At the DFT (r2SCAN) level, TaMoIr10 (space group C2/m) shows an avg. distance from Mo to its 12 NNs of 2.719 angstrom and an avg. distance from Ta to its 12 NNs of 2.730 angstrom.

According to DFT (r2SCAN), Ta3MoAu2 (space group Amm2) has an avg. distance from Mo to its 12 NNs of 2.921 angstrom.

According to DFT (r2SCAN), ordered Mo₂.₅W₀.₅Pt (space group C2/m) has an avg. distance from Mo to its 12 NNs of 2.824 angstrom and an avg. distance from W to its 12 NNs of 2.820 angstrom.